Within PBE+D3, a two-dimensional structure of AlBP₂ (remark: doubtful: the cell and its end members may not have kept one structure) is found to have an E_mix (reference: BP and AlP sheets of the same type) of 188.9 meV atom⁻¹.